DFT results

r2SCAN+rVV10 run on GaGeSe (space group #164) finished: mass per unit volume = 5.10 g cm⁻³, E_compound − E_competing phases = 15 meV atom⁻¹, cohesive energy of the solid = 3.70 eV atom⁻¹
r2SCAN+rVV10 run on SnSbTe2Cl (space group #160) finished: mass per unit volume = 5.55 g cm⁻³, E_compound − E_competing phases = 44 meV atom⁻¹, cohesive energy of the solid = 2.96 eV atom⁻¹
DFT (r2SCAN) run on PbV2O6 (space group #146) finished: mass per unit volume = 5.47 g cm⁻³, cohesive energy of the solid = 5.50 eV atom⁻¹; vs measured: PbV2O6 (Pnma): density 5.88 g/cm³
DFT (r2SCAN) run on LiLuSi (space group P-62m) finished: mass per unit volume = 6.23 g cm⁻³, E_compound − E_competing phases = -53 meV atom⁻¹, cohesive energy of the solid = 4.15 eV atom⁻¹, density of states at the Fermi level = 0.07 per eV per atom
DFT (r2SCAN) run on Ti2Pd3Pt3 (space group #166) finished: mass per unit volume = 13.94 g cm⁻³, E_compound − E_competing phases = -14 meV atom⁻¹, cohesive energy of the solid = 5.65 eV atom⁻¹, density of states at the Fermi level = 0.24 per eV per atom
DFT (r2SCAN) run on PtGeS (space group #11) finished: mass per unit volume = 8.63 g cm⁻³, cohesive energy of the solid = 4.64 eV atom⁻¹, density of states at the Fermi level = 0.051 per eV per atom
DFT (r2SCAN) run on BaCuIn6 (space group #123) finished: mass per unit volume = 6.98 g cm⁻³, E_compound − E_competing phases = 26 meV atom⁻¹, cohesive energy of the solid = 2.86 eV atom⁻¹, density of states at the Fermi level = 0.24 per eV per atom
DFT (r2SCAN) run on ScOs2 (space group #194) finished: mass per unit volume = 14.26 g cm⁻³, E_compound − E_competing phases = -181 meV atom⁻¹, cohesive energy of the solid = 7.18 eV atom⁻¹, density of states at the Fermi level = 0.88 per eV per atom
rev-vdW-DF2 run on YSbTe (space group P4/nmm) finished: mass per unit volume = 6.71 g cm⁻³, E_compound − E_competing phases = 11 meV atom⁻¹, density of states at the Fermi level = 0.25 per eV per atom
r2SCAN+rVV10 run on LiBiI (space group #166) finished: mass per unit volume = 5.56 g cm⁻³, E_compound − E_competing phases = 70 meV atom⁻¹, cohesive energy of the solid = 2.70 eV atom⁻¹
DFT (r2SCAN) run on LiYRh4 (space group #186) finished: mass per unit volume = 8.56 g cm⁻³, cohesive energy of the solid = 5.04 eV atom⁻¹, density of states at the Fermi level = 0.615 per eV per atom
DFT (r2SCAN) run on Rh3Be2 (space group #139) finished: mass per unit volume = 9.66 g cm⁻³, E_compound − E_competing phases = 18 meV atom⁻¹, density of states at the Fermi level = 0.83 per eV per atom
DFT (r2SCAN) run on wulfenite (PbMoO4) finished: mass per unit volume = 6.79 g cm⁻³, E_compound − E_competing phases = -87 meV atom⁻¹, cohesive energy of the solid = 5.28 eV atom⁻¹; vs measured: density 6.9 g/cm³ (wulfenite, 298 K)
DFT (r2SCAN) run on Ca3Ni2BN4 (space group P-4m2) finished: mass per unit volume = 3.61 g cm⁻³, E_compound − E_competing phases = 80 meV atom⁻¹, cohesive energy of the solid = 4.97 eV atom⁻¹, density of states at the Fermi level = 0.22 per eV per atom
r2SCAN+U run on NiMnO2 (space group #166) finished: mass per unit volume = 6.06 g cm⁻³, E_compound − E_competing phases = 11 meV atom⁻¹
DFT (r2SCAN) run on NaInS2 (space group #33) finished: mass per unit volume = 3.11 g cm⁻³, cohesive energy of the solid = 3.42 eV atom⁻¹
DFT (PBEsol) run on CsScO2 (space group R3m) finished: mass per unit volume = 5.53 g cm⁻³
DFT (r2SCAN) run on GeS2 (space group #122) finished: mass per unit volume = 3.12 g cm⁻³, E_compound − E_competing phases = 7 meV atom⁻¹, cohesive energy of the solid = 3.66 eV atom⁻¹; vs measured: GeS2 (orthorhombic, Fdd2): density 3.01 g/cm³; GeS2 (phase not stated): cohesive energy 3.63 eV per atom (heats of formation)
DFT (r2SCAN) run on KRu2B2 (space group #139) finished: mass per unit volume = 4.77 g cm⁻³, cohesive energy of the solid = 5.23 eV atom⁻¹, density of states at the Fermi level = 0.396 per eV per atom
DFT (r2SCAN) run on KCdP (space group #194) finished: mass per unit volume = 3.64 g cm⁻³, E_compound − E_competing phases = -91 meV atom⁻¹, cohesive energy of the solid = 2.25 eV atom⁻¹
DFT (LDA) run on Rb3CuTiS4 (space group #5) finished: mass per unit volume = 3.25 g cm⁻³
DFT (r2SCAN) run on Li2BaW2O8 (space group P-3) finished: mass per unit volume = 4.76 g cm⁻³, E_compound − E_competing phases = 44 meV atom⁻¹, cohesive energy of the solid = 5.96 eV atom⁻¹
r2SCAN+rVV10 run on K4AgBr5 (space group #87) finished: mass per unit volume = 3.42 g cm⁻³, cohesive energy of the solid = 3.07 eV atom⁻¹
rev-vdW-DF2 run on BiF5 (space group #87) finished: mass per unit volume = 5.44 g cm⁻³, E_compound − E_competing phases = -79 meV atom⁻¹; vs measured: density 5.55 g/cm³ (298 K)
DFT (r2SCAN) run on K5La4Si4O16F (space group I-4) finished: mass per unit volume = 4.36 g cm⁻³, E_compound − E_competing phases = -13 meV atom⁻¹, cohesive energy of the solid = 6.02 eV atom⁻¹
DFT (r2SCAN) run on Mg3P2 (space group P-3m1) finished: mass per unit volume = 2.30 g cm⁻³, E_compound − E_competing phases = 38 meV atom⁻¹, cohesive energy of the solid = 3.17 eV atom⁻¹; vs measured: Mg3P2 (Ia-3): density 2.055 g/cm³
DFT (r2SCAN) run on Mg3Ru2 (space group #213) finished: mass per unit volume = 5.53 g cm⁻³, E_compound − E_competing phases = -136 meV atom⁻¹, cohesive energy of the solid = 3.68 eV atom⁻¹, density of states at the Fermi level = 0.36 per eV per atom
r2SCAN+rVV10 run on TlAgCdSe2 (space group #160) finished: mass per unit volume = 7.17 g cm⁻³, cohesive energy of the solid = 2.87 eV atom⁻¹
DFT (r2SCAN) run on BaTl3 (space group P63/mmc) finished: mass per unit volume = 9.31 g cm⁻³, E_compound − E_competing phases = 6 meV atom⁻¹, cohesive energy of the solid = 2.46 eV atom⁻¹, density of states at the Fermi level = 0.48 per eV per atom
r2SCAN+rVV10 run on CsBr3Cl2 (space group #194) finished: mass per unit volume = 3.50 g cm⁻³, cohesive energy of the solid = 2.14 eV atom⁻¹
DFT (r2SCAN) run on NaCa3SbTe5 (space group #8) finished: mass per unit volume = 4.64 g cm⁻³, E_compound − E_competing phases = 27 meV atom⁻¹, cohesive energy of the solid = 3.47 eV atom⁻¹
DFT (r2SCAN) run on B19 MoRh finished: mass per unit volume = 11.40 g cm⁻³, E_compound − E_competing phases = 0 meV atom⁻¹, cohesive energy of the solid = 5.73 eV atom⁻¹, density of states at the Fermi level = 0.74 per eV per atom